Computed values

Task: estimate the LAK ΔSCF on r2SCAN geometries result for a Si atom (bonded to 4 O at 1.60 to 1.68 Å; 3.3 Å into the amorphous SiO2 from the electrode's outer plane) in a stack of amorphous SiO₂ capacitor with TiN(001) electrodes and 1.7 excess O atoms per nm² (remark: atoms' shifts narrowly missed their lab check; one small model of the interface; the oxide's binding energies are probably too high).
Answer: core-level Si 2p binding energy (from the Fermi level, calibrated to one measured line) 104.33 eV